Calculated properties

With HISS, we obtain for an N dangling bond (backed by two Si) with added H near the interface of Si3N4 on Si(001) (3.4 Å into the amorphous Si3N4 from interface 1) (remark: one site in one model; shallow levels aren't counted; a lower structure may be missing) a Fermi-level-independent charge state within the band gap of Si of 0.00 e.
With TASK, we obtain for a Si dangling bond (backed by three Si, a model of the Pb1 centre) with N in place of the Si near the interface of SiO2 on a Si(001) substrate (0.7 Å from interface 2 on the Si side) (remark: one site in one model; shallow levels aren't counted) a Fermi-level-independent charge state within the band gap of Si of 0.00 e.
With HISS, we obtain for interstitial oxygen near the interface between Si4O5N2 and Si(001) (0.5 Å into the amorphous Si4O5N2 from interface 2, bonded to 2 Si at charge 0) (remark: one site in one model; shallow levels aren't counted; the defect moves or rebonds away from this site) a Fermi-level-independent charge state within the band gap of Si of 0.00 e.
With r2SCAN meta-GGA, we obtain for oxygen vacancy (V_O) in the vicinity of the Al2O3/Si(001) interface (0.2 Å into the amorphous Al2O3 from interface 1, the upper (001) face of Si against Al2O3) (remark: one site in one model; shallow levels aren't counted) a Fermi-level-independent charge state within the band gap of Si of 0.00 e.
With TASK, we obtain for oxygen vacancy (V_O) in the vicinity of the HfO2/Si(001) interface (Si(001)/a-HfO2, lower interface (#2), 4.2 Å into the HfO2, bonded to 3 Hf) (remark: one site in one model; shallow levels aren't counted; the defect moves or rebonds away from this site; a lower structure may be missing) a Fermi-level-independent charge state within the band gap of Si of 2 e.
Calculations on a Si dangling bond (backed by two Si and one O) with added H near the interface of La-doped HfO2/SiO2 on Si(001) (at a depth of 0.5 Å in Si, measured from interface 1 between its upper (001) face and SiO2) with HSE06 hybrid DFT (remark: one site in one model; shallow levels aren't counted; a lower structure may be missing) yield a Fermi-level-independent charge state within the band gap of Si of 0.00 e.